Simulation summary

We ran r2SCAN on BaBiAsO6 [P312] and found that its bulk/shear modulus ratio is 2.36, its longitudinal sound velocity is 4.91 km s⁻¹, its shear-wave speed cs is 2.55 km s⁻¹, its average elastic wave velocity vm is 2.86 km s⁻¹, its Debye temp. is 341 K and its κ_min is 0.90 W/m-K.